At the WC level, substitutional phosphorus on the nitrogen site in Ta₄Al₂CN (#164) (1 of 4 replaced) (remark: doubtful: it includes the strain energy of another functional's geometry) shows a ΔE_sub of 3.25 eV.
At the HSE06 level, K substituting for Rb in vacancy-ordered double perovskite Rb2PtCl6 (Fm-3m) (1 in 8) (remark: doubtful: it includes the strain energy of another functional's geometry) shows a ΔE_sub of 0.13 eV.
At the rev-vdW-DF2 level, substitutional cadmium on the indium site in HfAu₂In (#225) (1 of 8 replaced) (remark: doubtful: it includes the strain energy of another functional's geometry) shows a ΔE_sub of -0.30 eV.
At the PET-OMAD-S (machine-learned potential) level, substitutional yttrium on the scandium site (11-fold site) in Sc₆RuTe₂ (#157) (1 of 18 replaced) shows a ΔE_sub of -0.07 eV.
At the r2SCAN+SOC level, substitutional aluminum on the indium site in ordered YSc₁.₅In₀.₅N₃ (#99) (1 of 4 replaced) shows a ΔE_sub of -1.88 eV.
At the LDA level, substitutional polonium on the sulfur site in Mg₂OS (#59) (1 of 8 replaced) (remark: doubtful: it includes the strain energy of another functional's geometry) shows a ΔE_sub of 3.17 eV.
At the HSE06 level, Al substituting for Zn in V2Ir3Zn (P4/mmm) (1 in 4) shows a ΔE_sub of -1.31 eV.
According to r2SCAN+D3(BJ), substitutional phosphorus on the selenium site (site 2 of 4) in ordered TaW₀.₅Mo₀.₅Se₄ (#187) (1 of 32 replaced) has a ΔE_sub of 1.30 eV.
At the SevenNet-0 (machine-learned potential) level, substitutional calcium on the strontium site (8-fold site) in Sr₃PdP₄ (#71) (1 of 12 replaced) shows a ΔE_sub of 0.19 eV.
According to vdW-DF3-opt1, substitutional tellurium on the antimony site (next to 4 Ga) in ordered In₀.₂Ga₀.₈As₀.₄Sb₀.₆ (#119) (1 of 15 replaced) (remark: doubtful: it includes the strain energy of another functional's geometry) has a ΔE_sub of -0.20 eV.
At the r2SCAN level, substitutional nickel on the palladium site in Mg₅PdZn₂ (#69) (1 of 4 replaced) shows a ΔE_sub of 1.61 eV.
According to PBEsol, Ba substituting for K (site 1 of 2) in K3Ta2PbO9 (P-3m1) (1 in 6) has a ΔE_sub of -4.59 eV.
According to PBEsol, substitutional silver on the indium site (site 1 of 4) in RhIn₅ (#51) (1 of 20 replaced) has a ΔE_sub of 0.24 eV.
At the PET-OMat-S (machine-learned potential) level, substitutional zinc on the gallium site in ScCu₉Ga₂ (#12) (1 of 6 replaced) shows a ΔE_sub of 0.16 eV.
According to r2SCAN, C substituting for N in MgLa4N (P-1) (1 in 6) has a ΔE_sub of 2.41 eV.
According to PBEsol, Cd substituting for Ag in NbPd9Ag2 (P4/mmm) (1 in 4) has a ΔE_sub of -0.94 eV.
At the optB86b-vdW level, As substituting for S in Hg5S2Te3 (I-4m2) (1 in 10) (remark: doubtful: it includes the strain energy of another functional's geometry) shows a ΔE_sub of 1.01 eV.
At the PBEsol level, substitutional hafnium on the titanium site in TiBi₄ (#15) (1 of 6 replaced) shows a ΔE_sub of 0.25 eV.
At the HSE06 level, substitutional germanium on the antimony site (site 1 of 3) in BiSb₃S₆ (#11) (1 of 12 replaced) (remark: doubtful: it includes the strain energy of another functional's geometry) shows a ΔE_sub of 0.89 eV.
According to LDA, substitutional selenium on the sulfur site (site 3 of 4) in ordered Hg₀.₂₅Zn₀.₇₅S (#6) (1 of 16 replaced) (remark: doubtful: it includes the strain energy of another functional's geometry) has a ΔE_sub of 0.44 eV.
At the optB88-vdW level, substitutional bismuth on the titanium site in LiNbO3-type MgTiO₃ (1 of 8 replaced) (remark: doubtful: it includes the strain energy of another functional's geometry) shows a ΔE_sub of 8.15 eV.
At the r2SCAN+D3(BJ)-ATM level, substitutional tellurium on the selenium site (3-fold site) in Mo₄GaSe₈ (#119) (1 of 16 replaced) (remark: doubtful: it includes the strain energy of another functional's geometry) shows a ΔE_sub of 0.81 eV.
At the r2SCAN+rVV10 level, substitutional cobalt on the copper site in NaCuZrS₃ (#63) (1 of 6 replaced) (remark: doubtful: it includes the strain energy of another functional's geometry) shows a ΔE_sub of 0.20 eV.
According to PET-MAD-S 1.6 (machine-learned potential), Ga substituting for Sn (site 1 of 2) in HfSn2Pt2S10 (P3m1) (1 in 6) (remark: doubtful: it includes the strain energy of another functional's geometry) has a ΔE_sub of 0.56 eV.
At the SevenNet-0 (machine-learned potential) level, Sn substituting for Al in Ni4Al (C2/m) (1 in 6) shows a ΔE_sub of 1.06 eV.
According to r2SCAN, substitutional lead on the bismuth site (12-fold site) in Ba₂GaBi₅ (#107) (1 of 20 replaced) (remark: doubtful: it includes the strain energy of another functional's geometry) has a ΔE_sub of -0.30 eV.
According to HSE06, substitutional gallium on the silicon site (site 3 of 4) in SiO₂ (#14) (1 of 16 replaced) (remark: doubtful: the cell isn't fully relaxed) has a ΔE_sub of 6.36 eV.
According to LAK, Ga substituting for Al (site 2 of 3) in InAl3N2P2 (P3m1) (1 in 12) (remark: doubtful: it includes the strain energy of another functional's geometry) has a ΔE_sub of 0.87 eV.
According to MACE-MPA-0 (machine-learned potential), substitutional gallium on the indium site in Hf₅In₂ (#2) (1 of 8 replaced) has a ΔE_sub of -0.33 eV.
According to mBEEF, Sb substituting for Si (next to 6 Ni and 2 Si) in PtNi3Si4 (P21/m) (1 in 16) (remark: doubtful: it includes the strain energy of another functional's geometry) has a ΔE_sub of 1.06 eV.
According to MS0, substitutional bismuth on the selenium site in a sheet of ordered GaSe₀.₅S₀.₅ (1 of 8 replaced) (remark: doubtful: it includes the strain energy of another functional's geometry) has a ΔE_sub of 2.73 eV.
According to PBEsol, substitutional gallium on the aluminum site in LaYPd₄Al₂ (#187) (1 of 8 replaced) has a ΔE_sub of 0.14 eV.